First-principles data

At the r²SCAN+D3(BJ) level, v_Se^{0} (site 3 of 5) in Ga6TeSe5 (P3m1, trigonal) (36-atom cell, chemical potentials of the pure elements) shows a formation energy of 3.5 eV.
At the DFT-PBEsol level, Re substituting for Ni in Ni2In3 (P-3m1) (1 in 12) shows a density of states within about 0.4 eV of the Fermi level of 0.429 states/eV per atom.
At the DFT-PBEsol level, a (110) slab of iridium cobalt silicide Ir3CoSi2 (Pmc21, orthorhombic) (slab thickness = 3.5 Å) shows a surface energy of 2.6 J/m².
At the HISS level, an ultrathin sheet of Mn2GeBr6 (C2/m, monoclinic) (2-layer) shows a hole mass (harmonic mean over directions) of 1.077 m_e and a largest spin moment on one atom of 4.693 μB.
According to DFT-PBEsol, Ag_Cd in magnesium cadmium zinc oxide MgCd3Zn2O6 (R3, rhombohedral) (sublattice concentration 1/12) has a net spin moment of the cell of 1 μB and a largest spin moment on one atom of 0.269 μB.
According to r²SCAN+rVV10, Pb_Zn in zinc peroxide (ZnO2) (Pa-3, cubic) (sublattice concentration 1/16) has a substitution energy of 2.2 eV.
According to r²SCAN+D3(BJ)-ATM, a neutral C interstitial in TaNbW6 (Cmmm) (32-atom cell) has a density of states within about 0.4 eV of the Fermi level of 0.392 states/eV per atom.
At the DFT-r2SCAN level, Sb substituting for Ge (site 2 of 3) in TiGe3O8 (Pmmm) (1 in 9) (remark: doubtful) shows a substitution energy of 1.9 eV.
According to DFT-HSE06, v_C^{0} (next to 2 Ta, 2 Ti and 2 W) in tantalum tungsten titanium carbide Ta2WTiC4 (Cmmm, orthorhombic) (32-atom simulation cell) has a density of states within about 0.4 eV of the Fermi level of 0.256 states/eV per atom.
At the DFT-PBEsol level, the magnesium copper zinc selenide MgCuZn2Se4 (I-42m, tetragonal) shows a density of states within about 0.2 eV of the Fermi level of 0.614 states/eV per atom, a shear modulus (Hill average) of 14.21 GPa, a Young's modulus (Hill average) of 39.60 GPa, an elastic constant C11 of 69.86 GPa, an elastic constant C12 of 57.55 GPa and an elastic constant C13 of 56.22 GPa.
According to r²SCAN+rVV10, v_Ni^{0} (site 1 of 4) in scandium nickel phosphide Sc3Ni7P4 (C2/m, monoclinic) (28-atom cell, chemical potentials of the pure elements) has a formation energy of 1.5 eV.
At the PBEsol+DMFT level, vanadium disilicide (VSi2) (I4/mmm, tetragonal) shows a largest lasting moment of a d shell in the paramagnet of 0.167 μB and a largest instantaneous moment of a d shell of 1.831 μB.
At the r²SCAN+rVV10 level, a sheet of CoSbS3 (C2/m) (2 layers) shows a cleavage energy of 0.4 J/m².
According to r²SCAN0, Sb_Cd (site 2 of 6) in ordered Cd0.75Zn0.25S0.75Te0.25 (P1, triclinic) (sublattice concentration 1/12) has a calculated gap between filled and empty levels of 1.563 eV, a net spin moment of the cell of 1 μB and a largest spin moment on one atom of 0.334 μB.
At the r²SCAN+SOC level, W substituting for Mo (site 2 of 4) in TaMo15 (Pm-3m) (1 in 30) shows a density of states within about 0.4 eV of the Fermi level of 0.541 states/eV per atom.
According to mBEEF, Pb_Cu in hexagonal delafossite YCuO2 (sublattice concentration 1/8) has a net spin moment of the cell of 0.999 μB and a largest spin moment on one atom of 0.245 μB.
According to DFT-PBEsol, the francium copper fluoride Fr2CuF5 (P4/mmm, tetragonal) (remark: doubtful) has a formation energy of -2.1 eV per atom.
According to DFT-HSE06, germanium(IV) nitride (Ge3N4) (P31c, trigonal) has a formation energy of -0.1 eV per atom. As measured, Ge3N4 (phase not stated) has a formation enthalpy of -15.1 kcal/mol (298 K).
At the EAM (force field) level, the Fe-Cu-Pt-Pd compound FeCuPt3Pd4 (Fmm2, orthorhombic) shows a transverse speed of sound in a polycrystal of 2.085 km/s and an elastic Debye temperature of 291.0 K.
At the HISS+SOC level, the (100) surface of CsNaHgTe2 (I-4m2) (11.9 Å film) shows a calculated band gap of 1.4 eV.
According to DFT-HSE06, Rh_Al^{0} (site 2 of 3) in Mg-Rh-Al compound MgRh4Al3 (P4/mmm, tetragonal) (32-atom simulation cell) has a density of states within about 0.4 eV of the Fermi level of 0.230 states/eV per atom.
According to optB86b-vdW, the gold niobium telluride Au3NbTe4 (P-43m, cubic) has a calculated widest gap near the Fermi level of 1.006 eV and a calculated gap between filled and empty levels of 1.006 eV.
According to DFT-HSE06, Hf2IrPd (Cmcm) has a density of states within about 0.2 eV of the Fermi level of 0.427 states/eV per atom.
At the DFT-HSE06 level, Ca substituting for Pt in L10 CoPt (P4/mmm) (1 in 16) shows a substitution energy of 1.3 eV.
According to PET-MAD-S 1.6 (machine-learned potential), the strontium bismuth iodide Sr2BiI (R-3m, rhombohedral) has a shear modulus (Hill average) of 14.23 GPa, a Young's modulus (Hill average) of 34.96 GPa, an elastic constant C11 of 43.55 GPa, an elastic constant C12 of 12.83 GPa, an elastic constant C13 of 12.54 GPa and an elastic constant C33 of 31.93 GPa.
At the DFT-r2SCAN level, v_Zn^{0} in rhodium zinc boride Rh2ZnB (P21/m, monoclinic) (32-atom simulation cell) shows a density of states within about 0.4 eV of the Fermi level of 0.408 states/eV per atom.
According to PET-MAD-S 1.6 (machine-learned potential), a (110) slab of Sc-Ru-Al compound Sc3Ru2Al (P4/mmm, tetragonal) (slab thickness = 6.9 Å) has a surface energy of 2.0 J/m².
According to DFT-r2SCAN, v_Ti^{0} in Ti-Ta-Cu compound TiTaCu (P4/nmm, tetragonal) (24-atom cell, chemical potentials of the pure elements) has a formation energy of 3.1 eV.
At the PBEsol+D3 level, a (010) slab of ordered Ga0.2Al0.8P0.8As0.2 (Cm, monoclinic) (slab thickness = 3.9 Å) (remark: doubtful: it includes the strain energy of another functional's geometry) shows a surface energy of 0.9 J/m².
According to DFT-HSE06, the thallium indium fluoride TlInF3 (C2/m, monoclinic) (remark: doubtful: it includes the strain energy of another functional's geometry) has a formation energy of -2.1 eV per atom.
At the EAM (force field) level, the Co-Cu-Ni compound CoCu3Ni (Cm, monoclinic) shows a volume of 11 Å³ per atom.
At the PET-MAD-S 1.6 (machine-learned potential) level, hexagonal tungsten mononitride (P-6m2, hexagonal) shows a shear modulus (Hill average) of 134.6 GPa, a Young's modulus (Hill average) of 357.8 GPa, an elastic constant C11 of 554.8 GPa, an elastic constant C12 of 205.4 GPa, an elastic constant C13 of 251.8 GPa and an elastic constant C33 of 634.7 GPa. When WN (phase not stated) is measured, the Young's modulus is 390 GPa (single crystal).